{"compound": "the intermediate in the aqueous oxidation of the Si-Si bond of Si(SiH3)F2-SiH3 (a cluster model of silicon) by H2O2 with HF", "system": "3 further explicit waters, etchant at 1 mol/L, its parts already together, multistep oxidation; at this point: adduct", "method": "B3LYP-D4/C-PCM", "r(Si–Si_leaving) [Å]": 2.363, "Si-O bond length (entering group) [Å]": 1.888, "angle between the newly bound group and the leaving group at the reaction center [degrees]": 87}
{"compound": "gaseous Mo(cod)(CO)", "system": "name: carbonyl(1,5-cyclooctadiene)molybdenum", "method": "B2GP-PLYP-D3(BJ)//ωB97X-D3(BJ)", "remark": "not checked against measurements", "vertical ionization energy [eV]": 6.31, "AIE [eV]": 5.96}
{"compound": "amorphous Si3N4 with 4.3 NH2 and 4.3 NH per nm²", "system": "reaction Mo(CO)6 → Mo(CO)5* + CO, 1.16 nm² cell", "method": "ωB97M-V//r2SCAN+rVV10", "remark": "r2SCAN+rVV10 missed its lab check on barriers; its edge-sharing tetrahedra may be unusually reactive; one patch of a glass that a learned potential made; the slab has a lower form", "surface reaction barrier starting from the adsorbed state [eV]": 1.17, "E_TS relative to the separated reactants [eV]": 0.57}
{"compound": "clean (001) surface of monoclinic WO₃", "system": "ordered monolayer of the phosphonic acid C11H25O3P (R-PO(OH)2 → RPO3H* + H*, R = undecyl, H* on a surface anion), 3.69 × 10¹⁴ molecules/cm², 2 per cell", "method": "rev-vdW-DF2", "remark": "protons moved, so the layer isn't quite the equation's product", "number of gauche defects in the tails [per cell]": 0, "average number of bonds between adsorbate and surface, N_b [per molecule]": 1, "average O–W bond length (molecule–surface) [Å]": 2.18}
{"compound": "Ir/TaC(100) (single adatom, bare surface)", "system": "without surface reaction", "method": "r2SCAN+rVV10", "remark": "this method missed its lab check", "E_b = E_slab + E_atom − E_slab+atom [eV]": 5.68}
{"compound": "the reaction Pt(CH3)2(cod)(g) + 1/2 Si2H6(g) → PtSi(s) + 5 C2H2(g) + 11/2 H2(g)", "system": "cod: 1,5-cyclooctadiene", "method": "ωB97M(2) with measured sublimation enthalpies and rev-vdW-DF2's formation energy of the solid", "remark": "the same calculation in ωB97M-V missed its lab check", "enthalpy of reaction at 298 K [eV]": 9.45}
{"compound": "reaction Mo(N(CH3)2)2(NH3)* → Mo(N(CH3)2)2* + NH3* on Mo/N-terminated β-Mo2N(001)", "method": "harmonic transition-state theory on optB88-vdW//rev-vdW-DF2", "remark": "the same calculation in rev-vdW-DF2 missed its lab check on barriers; the program warned about an electronic state", "log10 of the reverse reaction rate per site in s⁻¹ at unit coverages and 300 °C": 4.6}
{"compound": "periclase (MgO)", "system": "tin replacing magnesium (Sn_Mg), neutral defects at 1e20 cm⁻³", "method": "r2SCAN + T-matrix and Boltzmann transport", "remark": "this method missed its lab check", "κ_lat at 300 K with the defects modeled as pure mass disorder [W/m-K]": 43.6, "κ_lat at 300 K with the defect modeled as a pure force-constant perturbation [W/m-K]": 40.0}